MACE-MPA-0 (machine-learned potential) predicts that Ge3Si (Pmn21) (+1.5% [001] uniaxial strain) has an E(ε) − E(0) of 1.842 meV/atom and a uniaxial tensile stress (negative in compression) of 1.725 GPa.